Computed values

Ag5ZnGa (P4/mmm) by DFT (r2SCAN) -> reflectance (450 nm) 81 %, reflectance (550 nm) 89 %, reflectance (633 nm) 89 %, reflectance (650 nm) 89 %
Ca$_{5}$CoO$_{6}$ (C2/m, monoclinic) by r2SCAN+U -> field gradient Vzz (Co) 8.52 ×10²¹ V/m², field gradient's asymmetry (Co) 0.06, quadrupole coupling size (Co) 86.5 MHz, highest NQR line (Co) 18.5 MHz
La5Y2In (Fmm2) by DFT (r2SCAN) (remark: metallic, and in good metals electrons carry most of the heat) -> bulk over shear modulus 1.87, longitudinal sound speed 3.11 km/s, transverse sound speed 1.74 km/s, mean sound speed 1.93 km/s, Debye temperature 178 K, minimum lattice thermal conductivity 0.35 W/(m K)
calcium ferrite-type SrIn$_{2}$O$_{4}$ by DFT (r2SCAN) -> bulk modulus 147 GPa
NaZn2AlSe4 (I-42m) by r2SCAN+rVV10 shifted to the HSE06 gap -> refractive index at 589 nm (across c) 2.43, refractive index at 589 nm (along c) 2.42
Ba2CaAs2 (P21/c) by r2SCAN+rVV10 -> formation energy -1.38 eV/atom
CaSiTeO$_{6}$ (P312, trigonal) by r2SCAN shifted to the HSE06 gap -> onset of direct absorption at 1 per μm 5.75 eV, computed onset above band gap 0.28 eV, onset of direct absorption at 10 per μm 6.19 eV, direct absorption at 589 nm 0.00 per μm, efficiency of an ideal solar cell 0.5 μm thick by direct absorption 0.0 %
CrHfTaO$_{6}$ (P4$_{2}$nm, tetragonal) by r2SCAN+U -> electron mass (in the ab plane) 1.9 m_e, electron mass (along c) 1.1 m_e